Calculated properties

Compound	Case	Functional	Remark	Result
free pair of neutral calcium and scandium atoms	lowest-energy state found, separate α and β spatial orbitals	scalar-relativistic CCSD(T)	unlike r2SCAN's	net number of unpaired spins (0.3 Å apart) 1; net number of unpaired spins (1.8 Å apart) 1; net number of unpaired spins (2.4 Å apart) 1; net number of unpaired spins (2.6 Å apart) 3
free pair of neutral yttrium and technetium atoms	lowest-energy state found, separate α and β spatial orbitals	scalar-relativistic ωB97M-V	unlike r2SCAN's	net number of unpaired spins (0.4 Å apart) 2
free pair of neutral silicon and titanium atoms	lowest-energy state found, separate α and β spatial orbitals	scalar-relativistic r2SCAN	-	net number of unpaired spins (2 Å apart) 2
free pair of neutral potassium and rhodium atoms	lowest-energy state found, separate α and β spatial orbitals	scalar-relativistic LDA	unlike r2SCAN's	net number of unpaired spins (2.2 Å apart) 0.00
free pair of neutral chromium and manganese atoms	lowest-energy state found, separate α and β spatial orbitals	scalar-relativistic r2SCAN	spin-contaminated, so the true ground state's may differ	net number of unpaired spins (0.2 Å apart) 3; net number of unpaired spins (1.4 Å apart) 1; net number of unpaired spins (1.5 Å apart) 1; net number of unpaired spins (1.6 Å apart) 1; net number of unpaired spins (1.8 Å apart) 1; net number of unpaired spins (2 Å apart) 1
an isolated pair of neutral N and Ta atoms	lowest electronic state found, spin-unrestricted	scalar-relativistic r2SCAN	spin-contaminated, so the true ground state's may differ	net number of unpaired spins (0.7 Å apart) 2; net number of unpaired spins (0.9 Å apart) 2; net number of unpaired spins (1.3 Å apart) 0.00; net number of unpaired spins (1.4 Å apart) 0.00; net number of unpaired spins (1.5 Å apart) 0.00
free pair of neutral strontium and rhodium atoms	lowest-energy state found, separate α and β spatial orbitals	scalar-relativistic PBE0	unlike r2SCAN's	net number of unpaired spins (0.4 Å apart) 3
free pair of neutral lanthanum and mercury atoms	lowest-energy state found, separate α and β spatial orbitals	scalar-relativistic r2SCAN	-	net number of unpaired spins (2.8 Å apart) 3; net number of unpaired spins (3 Å apart) 3